Within DFT (r2SCAN), tetragonal B2Ir5Mg2Zn (No. 127) is found to have a width of the hyperbolic region of 0.00 eV.

Within DFT (r2SCAN), Ba$_{12}$IrPd$_6$ (R-3, no. 148) is found to have a principal component of the electric field gradient at the iridium site of -8.26 ×10²¹ V/m², a quadrupole asymmetry parameter for iridium of 0.00, an unsigned quadrupole coupling constant (QCC) of Ir of 163 MHz and a highest pure quadrupole resonance frequency of iridium of 81.5 MHz.

Bi on the Al site in melt-quenched amorphous Al$_{0.4}$O$_{0.6}$ (mean of the individual site values) was studied in hybrid DFT (HSE06) (remark: this method failed its lab check; a learned potential made the glass), where its transition level ε(0/+2) measured from the VBM equals 0.91 eV.

Within r2SCAN with spin–orbit coupling, MgVCo$_2$ (P4/mmm, no. 123) is found to have an orbital magnetic moment of cobalt with spins along the a axis of 0.047 μ_B.

Within HSE06 with a spin-orbit shift, a vertical HfNCl/BiITe heterostructure of monolayers is found to have a calculated E$_g$(BiITe) of 0.974 eV and a calculated E$_g$(HfNCl) of 3.373 eV.

Within DFT (r2SCAN), Ba3SmIr2O9 (P63/mmc) is found to have a principal component of the electric field gradient at the iridium site of 31.6 ×10²¹ V/m², a quadrupole asymmetry parameter for iridium of 0.00, an unsigned quadrupole coupling constant (QCC) of Ir of 623 MHz and a highest pure quadrupole resonance frequency of iridium of 312 MHz.

trigonal GeO$_2$(10-10) covered by monoclinic ScAl$_3$N$_4$(010) [wurtzite (11-20)] was studied in r2SCAN+rVV10, where its work per unit area to separate the interface into two free surfaces equals 2.89 J/m².

Within DFT (r2SCAN), the 197Au Mössbauer effect in Cu$_3$Ag$_2$Au$_2$ (C2/m, no. 12) is found to have a ΔE$_Q$(Au) of 0.21 mm/s, a principal component of the electric field gradient at the gold site of 1.99 ×10²¹ V/m² and a quadrupole asymmetry parameter for gold of 0.12.

Within DFT (r2SCAN), MgPtAg (C2/m, no. 12) is found to have a principal component of the electric field gradient at the platinum site of -13.8 ×10²¹ V/m² and a quadrupole asymmetry parameter for platinum of 0.80.

The random-alloy phase of Mg(V$_{0.75}$Al$_{0.25}$)$_2$O$_4$ (I4$_1$/a, no. 88) was studied in r2SCAN+U, where its net spin magnetic moment per atom equals 0.00 Bohr magnetons per atom and its volume in excess of the Vegard's law prediction equals 0.1 %.

The 197Au Mössbauer effect in BaAg$_3$Au (I4mm, no. 107) was studied in DFT (r2SCAN), where its ΔE$_Q$(Au) equals -2.42 mm/s, its principal component of the electric field gradient at the gold site equals -22.8 ×10²¹ V/m² and its quadrupole asymmetry parameter for gold equals 0.00.

V$_4$C$_2$SbS (P-6m2, no. 187) was studied in DFT (r2SCAN), where its maximum spin wave speed c$_{max}$ equals 57 km s⁻¹.